InGaZnO$_4$ (amorphous, low density, 5.53 g/cm³), O atom (bonded to 3 In; 3.61 Å from the defect) at interstitial H (charge -1; as a hydroxyl; nearest metals Ga at 2.4 Å, Zn at 2.5 Å, Zn at 2.5 Å, Zn at 2.9 Å and Ga at 3.1 Å) by DFT (r2SCAN) (remark: not checked against measurements; a learned potential made the glass; it may ionize in a larger cell; metals trap two of the electrons, and in HSE06 such forms are almost never as stable as charge +1; includes a lasting rearrangement of the glass; without the cell's charged background, about 0.2 eV higher per unit of positive charge; with the core hole its sign may differ) -> initial-state O 1s binding-energy shift (relative to its element's mean in the defect-free film) -0.04 eV, initial-state O 1s binding-energy shift (relative to the same atom without the defect) 0.37 eV